First-principles data

[r2SCAN ΔSCF on r2SCAN+rVV10 geometries] a-Al₂O₃ with OH coverage of 7.2 nm⁻², C atom (in C12H33N4Zr; bonded to 3 H and N; one of 4 alike) of reacted Zr(NEtMe)4 (turned into C12H33N4Zr (with H from the slab, on O)), areal coverage of 0.45 per square nanometer (remark: not checked against measurements; one small patch, and a learned potential made the glass; the surface is metastable, as it has a lower form; other products may be lower): ΔEB(C 1s) referenced to the mean of 4 C atoms bonded to 3 H and N in gas-phase TEMAZ = 0.07 eV, initial-state part of the C 1s shift (relative to C bonded to 3 H and N in gaseous Zr(NEtMe)4, a mean over 4 such atoms) = 0.61 eV, final-state (screening) part of the C 1s shift (relative to C bonded to 3 H and N in gaseous Zr(NEtMe)4, a mean over 4 such atoms) = -0.54 eV
[r2SCAN ΔSCF on r2SCAN+rVV10 geometries] α-cristobalite SiO₂(101) slab with single (Q3) silanols at a coverage of 4.9 nm⁻², C atom (in C3H9O5Si; bonded to 3 H and O; one of 3 alike) of the adsorbed product of the step O-SiMe(OMe)2* + O3 → O-Si(OMe)2(OOOMe)* (earlier: SiMe(OMe)3 binds at O-H and loses OMe as MeOH), areal coverage of 0.61 per square nanometer (remark: not checked against measurements; the product may have lower forms): core-level C 1s binding-energy shift (relative to C bonded to 3 H and O in gaseous SiMe(OMe)3) = 0.24 eV, initial-state part of the C 1s shift (relative to C bonded to 3 H and O in gaseous SiMe(OMe)3) = 0.83 eV, final-state (screening) part of the C 1s shift (relative to C bonded to 3 H and O in gaseous SiMe(OMe)3) = -0.59 eV